[RPBE//r2SCAN+rVV10] monoclinic HfO2(-111) with hydroxyl coverages of 2.3 OH/nm² (terminal) and 2.3 OH/nm² (bridging), reaction O-H* + Hf(OMe)4 → O-Hf(OMe)3* + MeOH (first ligand exchange), 1.31 nm² supercell (remark: not checked against measurements): binding energy before reaction (negative if bound) = -1.13 eV, reaction energy from separated reactants to separated products = -0.45 eV, E_rxn at the most stable site found (separated products vs. separated reactants) = -1.07 eV, energy of the adsorbed products relative to the separated reactants, before desorption = -0.63 eV, energy needed to release the adsorbed product into the gas phase = 0.18 eV
[rev-vdW-DF2//r2SCAN+rVV10] Cl-Si(100) surface (2×1, 1 Cl on each dimer atom), etch step (*Si)2SiCl2 + HF(g) → (*Si)SiCl2F + *SiH (HF breaking the Si-Si back bond; once the site has reacted with 1 Cl2), cell area 1.18 nm² (remark: not checked against measurements; includes the strain of a crowded layer): binding energy of the reactant to the surface (negative if bound) = -0.15 eV, relative energy of the product (separated reactants = 0) = -1.58 eV, reaction energy at the most favourable site found (product relative to separated reactants) = -1.75 eV
[rev-vdW-DF2//r2SCAN+rVV10] clean In2O3(111), bixbyite (D5_3) structure, ligand transfer O* + NbCl5 → O-NbCl4* + Cl*, which hands Cl to a top In atom (originally bonded to 5 O), 1.78 nm² supercell (remark: not checked against measurements): initial-state adsorption energy E_ads (negative values indicate binding) = -2.36 eV
[RPBE//r2SCAN+rVV10] α-quartz SiO2(10-10) with 7.6 vicinal silanols per nm², reaction O-H* + SiMe3(NMe2) → O-SiMe3* + HNMe2 (first ligand exchange), 1.31 nm² cell (remark: not checked against measurements): binding energy before reaction (negative if bound) = 0.14 eV, E_rxn at the most stable site found (separated products vs. separated reactants) = -0.31 eV